First-principles data

## NaBiS2 (space group I41/amd), +3% biaxial strain in the (001) plane, other dimensions held
r²SCAN results
harmonic average of the effective mass of holes over crystal directions: 0.212 m_e
ΔE vs. the undeformed cell: 19.96 meV per atom
mean in-plane stress (negative in compression): 4.319 GPa

## HfTiN (space group Cmmm)
GGA-PBE results
average volume per atom: 13.9 Å³/atom

## Ti2Sn3S10 (space group C2/m), [010] axis strained uniaxially by +1.5%
PBE+D3(BJ) results
a: 21.43 Å
lattice constant b: 3.612 Å
unit cell dimension c: 8.527 Å
D_calc: 4.046 g/cm³
⟨d_NN⟩: 2.477 Å
distance from sulfur to the closest atom in its first coordination shell: 2.320 Å

## ThPb (space group I41/amd)
r²SCAN results
E_f: -0.37 eV per atom